Simulation summary

Compound  Space group  System  Method  Remark  Result
CoPtO2  R-3m, #166  delafossite structure, in shear on (0001) along [0-110], other stresses relaxed  r²SCAN  run without spin, though a magnetic state lies lower at the highest stress  change in volume when sheared to 21% strain -1.0 %; change in volume when sheared to 24.5% strain -1.3 %; change in volume when sheared to 28% strain -1.5 %; change in volume when sheared to 31.5% strain -1.6 %; change in volume when sheared to 35% strain -1.6 %; change in volume when sheared to 38.5% strain -1.1 %
Al2Pt  Fm-3m, #225  CaF2-type, under pure shear stress on (111) along [-1-12]  r²SCAN  past the first instability in r2SCAN  change in volume when sheared to 10.5% strain -0.2 %; change in volume when sheared to 11.8% strain -0.3 %; change in volume when sheared to 12.9% strain -0.4 %; change in volume when sheared to 14% strain -0.5 %; change in volume when sheared to 17.5% strain -1.1 %
BAs  F-43m  under a constant hydrostatic pressure of 4 GPa, in tension along [100], other stresses relaxed, stress and strain counted from the hydrostatic state  r²SCAN  -  dilatation at 30% applied strain in tension 25.3 %; dilatation at 32.5% applied strain in tension 26.9 %; dilatation at 35% applied strain in tension 28.6 %; dilatation at 37.5% applied strain in tension 29.1 %
RuSi  Pm-3m, #221  relaxed [111] tensile loading at a fixed hydrostatic pressure of 4 GPa, with the pressurized crystal as the stress and strain reference  r²SCAN  past the first instability in r2SCAN  dilatation at 10% applied strain in tension 3.8 %; dilatation at 12.5% applied strain in tension 4.9 %; dilatation at 15% applied strain in tension 5.9 %; dilatation at 17.5% applied strain in tension 6.9 %; dilatation at 20% applied strain in tension 7.9 %; dilatation at 22.5% applied strain in tension 8.9 %
NbN  Fm-3m, #225  sheared along [100] on (001), cell otherwise free to relax  r²SCAN  in r2SCAN the structure is unstable, or nearly so, even before it's strained  change in volume when sheared to 1.4% strain 0.0 %; change in volume when sheared to 3.5% strain 0.0 %; change in volume when sheared to 7% strain 0.0 %; change in volume when sheared to 8.8% strain 0.0 %; change in volume when sheared to 10.5% strain 0.0 %; change in volume when sheared to 11% strain 0.0 %
Al3Pd2  P-3m1, #164  D513, (10-11) plane sheared toward [-12-10], other stresses relaxed  r²SCAN  the indices depend on the axes' setting, which may be turned 180° about c from the usual one; past the first instability in r2SCAN  change in volume when sheared to 24.5% strain 2.5 %; change in volume when sheared to 25.7% strain 2.8 %; change in volume when sheared to 28% strain 3.4 %; change in volume when sheared to 31.5% strain 4.3 %
Pd  Fm-3m, #225  under [100] uniaxial tensile stress  r²SCAN  a lower, probably false magnetic state was set aside; past the first instability in r2SCAN  dilatation at 37.5% applied strain in tension 18.8 %; dilatation at 40% applied strain in tension 20.6 %; dilatation at 42.5% applied strain in tension 22.5 %; dilatation at 45% applied strain in tension 24.3 %
ZnO  P63mc, #186  wurtzite, (0001)[1-100] shear at a fixed hydrostatic pressure of 8 GPa, other stress components relaxed, stress and strain relative to the hydrostatic state  r²SCAN  -  change in volume when sheared to 21% strain -2.4 %; change in volume when sheared to 24.5% strain -3.3 %; change in volume when sheared to 28% strain -4.3 %; change in volume when sheared to 31.5% strain -5.4 %; change in volume when sheared to 33.2% strain -6.0 %; change in volume when sheared to 35% strain -6.6 %